DFT results

## ScIr2AgB2 (Cmmm)
HSE results
cell volume per atom: 13.7 A^3/atom